Calculated properties

HgSn2Bi2 (P4/mbm) was studied in r2SCAN+rVV10, where its width of the hyperbolic frequency range equals 0.00 eV and its mean interband ε″ (800–2500 nm) equals 52.
Sr2Ru2Ge2N (C2/m) was studied in r2SCAN, where its formation energy per atom equals -0.6 eV/atom.